Task: estimate the r2SCAN+rVV10 result for TcRb2Cl5F (space group I4mm).
Answer: electron density of states mass 15 m_e, effective density of conduction states at 300 K 1.4e+21 per cm³, distance to the next conduction band of its spin 0.07 eV, hole mass 3.2 m_e, hole density of states mass 4.3 m_e and effective density of valence states at 300 K 2.2e+20 per cm³

Task: estimate the DFT (r2SCAN) result for Li3CrH2O2 (space group Cmmm).
Answer: electron density of states mass 2.1 m_e, effective density of conduction states at 300 K 7.8e+19 per cm³, distance to the next conduction band of its spin 0.74 eV, hole mass 3.9 m_e, hole density of states mass 9.4 m_e and effective density of valence states at 300 K 7.2e+20 per cm³

Q: What does r2SCAN+U+rVV10 give for VAgRb2Br6 (space group C2/m)?
A: The electron density of states mass is 6.9 m_e, the effective density of conduction states at 300 K is 4.5e+20 per cm³, the distance to the next conduction band of its spin is 1.16 eV, the hole mass is 4.9 m_e, the hole density of states mass is 8.7 m_e and the effective density of valence states at 300 K is 6.4e+20 per cm³.

Task: estimate the r2SCAN+rVV10 result for K2VP2S7 (space group C2/m).
Answer: electron density of states mass 8.3 m_e, effective density of conduction states at 300 K 6e+20 per cm³, distance to the next conduction band of its spin 1.09 eV, hole mass 8.5 m_e, hole density of states mass 6.5 m_e and effective density of valence states at 300 K 4.1e+20 per cm³

Q: What does DFT (r2SCAN) give for Na5TcO6 (space group C2/m)?
A: The electron density of states mass is 3.4 m_e, the effective density of conduction states at 300 K is 1.6e+20 per cm³, the distance to the next conduction band is 0.16 eV, the hole mass is 17 m_e, the hole density of states mass is 31 m_e and the effective density of valence states at 300 K is 4.3e+21 per cm³.

Task: estimate the r2SCAN+rVV10 result for TbH2I (space group R-3m).
Answer: electron density of states mass 4.3 m_e, effective density of conduction states at 300 K 2.3e+20 per cm³, distance to the next conduction band 0.52 eV, hole mass 0.43 m_e, hole density of states mass 0.63 m_e and effective density of valence states at 300 K 1.3e+19 per cm³

Q: What does r2SCAN+U give for Mn2OF2 (space group P1)?
A: The electron density of states mass is 0.38 m_e, the effective density of conduction states at 300 K is 5.9e+18 per cm³, the distance to the next conduction band of its spin is 1.86 eV, the distance to the conduction bottom of the other spin is 0.02 eV, the hole density of states mass is 11 m_e and the effective density of valence states at 300 K is 9.2e+20 per cm³.

Q: What does DFT (r2SCAN) give for KNaLaNbO5 (space group P4/nmm)?
A: The electron density of states mass is 0.97 m_e, the effective density of conduction states at 300 K is 2.4e+19 per cm³, the distance to the next conduction band is 0.42 eV, the hole mass is 2.5 m_e, the hole density of states mass is 11 m_e and the effective density of valence states at 300 K is 8.6e+20 per cm³.

Q: What does r2SCAN+rVV10 give for NbSBr3 (space group C2/c)?
A: The electron density of states mass is 6.7 m_e, the effective density of conduction states at 300 K is 4.3e+20 per cm³, the distance to the next conduction band is 0.01 eV, the hole mass is 2.1 m_e, the hole density of states mass is 2.0 m_e and the effective density of valence states at 300 K is 7.1e+19 per cm³.

Task: estimate the DFT (r2SCAN) result for RbNa3Pa4O12 (space group Im-3).
Answer: electron density of states mass 4.3 m_e, effective density of conduction states at 300 K 2.3e+20 per cm³, distance to the next conduction band 0.13 eV, hole mass 1.5 m_e, hole density of states mass 3.5 m_e and effective density of valence states at 300 K 1.6e+20 per cm³

Q: What does r2SCAN+rVV10 give for C2H10GaN (space group C2/c)?
A: The electron density of states mass is 1.8 m_e, the effective density of conduction states at 300 K is 6.2e+19 per cm³, the distance to the next conduction band is 0.04 eV, the hole mass is 6.0 m_e, the hole density of states mass is 7.3 m_e and the effective density of valence states at 300 K is 5e+20 per cm³.

Task: estimate the DFT (r2SCAN) result for V2NaRbO6 (space group C2/c).
Answer: electron density of states mass 13 m_e, effective density of conduction states at 300 K 1.1e+21 per cm³, distance to the next conduction band 0.00 eV, hole mass 19 m_e, hole density of states mass 23 m_e and effective density of valence states at 300 K 2.7e+21 per cm³

Task: estimate the r2SCAN+rVV10 result for Rb4Ce3S8 (space group R-3m).
Answer: electron density of states mass 39 m_e, effective density of conduction states at 300 K 6e+21 per cm³, distance to the next conduction band 0.00 eV, hole mass 2.2 m_e, hole density of states mass 6.4 m_e and effective density of valence states at 300 K 4.1e+20 per cm³

Task: estimate the DFT (r2SCAN) result for GdSeO3Br (space group Pnma).
Answer: electron density of states mass 42 m_e, effective density of conduction states at 300 K 6.8e+21 per cm³, distance to the next conduction band of its spin 0.00 eV, hole mass 5.6 m_e, hole density of states mass 10 m_e and effective density of valence states at 300 K 8.1e+20 per cm³

Task: estimate the r2SCAN+rVV10 result for C16H18N4Na2O12V2 (space group P-1).
Answer: electron density of states mass 2.9 m_e, effective density of conduction states at 300 K 1.2e+20 per cm³, distance to the next conduction band 0.41 eV, hole mass 1.4 m_e, hole density of states mass 5.8 m_e and effective density of valence states at 300 K 3.5e+20 per cm³

Q: What does r2SCAN+rVV10 give for NbSrTlS4 (space group P21/m)?
A: The electron density of states mass is 1.4 m_e, the effective density of conduction states at 300 K is 4.2e+19 per cm³, the distance to the next conduction band is 0.22 eV, the hole mass is 1.4 m_e, the hole density of states mass is 3.4 m_e and the effective density of valence states at 300 K is 1.6e+20 per cm³.

Q: What does r2SCAN+rVV10 give for Bi2Te3 (space group C2/m)?
A: The electron density of states mass is 0.30 m_e, the effective density of conduction states at 300 K is 4.2e+18 per cm³, the distance to the next conduction band is 0.85 eV, the hole mass is 0.40 m_e, the hole density of states mass is 1.4 m_e and the effective density of valence states at 300 K is 3.9e+19 per cm³.
When Bi2Te3 (R-3m) is measured, the hole mass is 0.21 m_e (300 K).

Task: estimate the r2SCAN+rVV10 result for CuRbCl3 (space group C2/c).
Answer: electron density of states mass 11 m_e, effective density of conduction states at 300 K 9.4e+20 per cm³, distance to the next conduction band of its spin 0.00 eV, hole mass 17 m_e, hole density of states mass 10 m_e and effective density of valence states at 300 K 8.4e+20 per cm³

Q: What does r2SCAN+rVV10 give for Np3AgCs2S8 (space group P1)?
A: The electron density of states mass is 5.4 m_e, the effective density of conduction states at 300 K is 3.2e+20 per cm³, the distance to the next conduction band of its spin is 0.06 eV, the distance to the conduction bottom of the other spin is 1.02 eV, the hole mass is 1.7 m_e and the hole density of states mass is 1.8 m_e.

Q: What does r2SCAN+rVV10 give for Na4P2Se6 (space group C2/m)?
A: The electron density of states mass is 0.64 m_e, the effective density of conduction states at 300 K is 1.3e+19 per cm³, the distance to the next conduction band is 0.68 eV, the hole mass is 1.3 m_e, the hole density of states mass is 2.3 m_e and the effective density of valence states at 300 K is 8.6e+19 per cm³.

Task: estimate the r2SCAN+rVV10 result for Cs4H2ClF (space group Imma).
Answer: electron density of states mass 2.4 m_e, effective density of conduction states at 300 K 9.4e+19 per cm³, distance to the next conduction band 0.01 eV, hole mass 13 m_e, hole density of states mass 12 m_e and effective density of valence states at 300 K 9.9e+20 per cm³

Task: estimate the DFT (r2SCAN) result for SnPbCa4 (space group P4/mmm).
Answer: electron density of states mass 0.51 m_e, effective density of conduction states at 300 K 9.2e+18 per cm³, distance to the next conduction band 0.07 eV, hole mass 2.8 m_e, hole density of states mass 9.0 m_e and effective density of valence states at 300 K 6.7e+20 per cm³

Task: estimate the r2SCAN+U result for Cs2NaFeF6 (space group Fm-3m).
Answer: electron density of states mass 38 m_e, effective density of conduction states at 300 K 5.8e+21 per cm³, distance to the next conduction band of its spin 0.00 eV, hole mass 11 m_e, hole density of states mass 10 m_e and effective density of valence states at 300 K 8e+20 per cm³

Q: What does DFT (r2SCAN) give for AgCeNaS3 (space group P21/m)?
A: The electron density of states mass is 35 m_e, the effective density of conduction states at 300 K is 5.3e+21 per cm³, the distance to the next conduction band is 0.00 eV, the hole mass is 3.6 m_e, the hole density of states mass is 7.7 m_e and the effective density of valence states at 300 K is 5.3e+20 per cm³.